Simulation summary

Calculations on Cs2CaZn2Se3S (Cm) with r²SCAN yield an elastic Debye temperature of 212.5 K.

Calculations on Ru2AgCu3 (010) (Amm2, no. 38) (5.0 Å film) with GGA-PBEsol yield a surface energy of 1.71 J/m2.

With HSE, we obtain for the point defect Mg_i^0 in SrMg6Zn4 (P-6m2, no. 187) (33-atom cell) a density of states within about 0.4 eV of the Fermi level of 0.314 states/eV per atom.

Calculations on LuVO3 perovskite (001) (10.3 Å film) with r²SCAN yield a density of states within about 0.2 eV of the Fermi level of 0.256 states/eV per atom, a spin polarisation near the Fermi level of 100 % and a largest spin moment on one atom of 1.613 μB.